First-principles data

Calculations on Ti2GaSi2 (space group C2/m) with r2SCAN meta-GGA yield an atomic volume of 15.0 Å3/atom.
With SevenNet-0 (machine-learned potential), we obtain for Y2IrNiAl (space group Imm2, orthorhombic) an atomic volume of 19.7 Å3/atom.
With r2SCAN+D3(BJ), we obtain for Rb$_2$AsOF$_5$ (space group I4mm, No. 107) an atomic volume of 17.0 Å3/atom.
With r2SCAN meta-GGA, we obtain for Hf3TaSb4 (space group R3) an atomic volume of 21.4 Å3/atom.
With MACE-MPA-0 (machine-learned potential), we obtain for Cr4Sn (space group I4/m) an atomic volume of 13.3 Å3/atom.
Calculations on Ir$_4$MgCd$_2$Si (space group Amm2, No. 38) with r2SCAN meta-GGA yield an atomic volume of 15.1 Å3/atom.
With GGA-PBEsol, we obtain for HfTi5Zr2O2 (space group I4/mmm) an atomic volume of 15.3 Å3/atom.
Calculations on La$_3$Ag$_3$Ga$_6$Al$_2$In (space group F222, No. 22) with optPBE-vdW yield an atomic volume of 21.5 Å3/atom.
Calculations on Rh$_5$NiAl$_4$ (space group P4/mmm, No. 123) with MACE-MPA-0 (machine-learned potential) yield an atomic volume of 13.4 Å3/atom.
With r2SCAN+D3(BJ), we obtain for Pd2GeO6 (space group C2/m) an atomic volume of 11.3 Å3/atom.
With PET-OMat-S (machine-learned potential), we obtain for Pt2Ni3Pd3Ge4Si4 (space group I4mm) an atomic volume of 14.4 Å3/atom.
With GGA-PBEsol, we obtain for NiAu$_4$ (space group I4/m, No. 87) an atomic volume of 15.7 Å3/atom.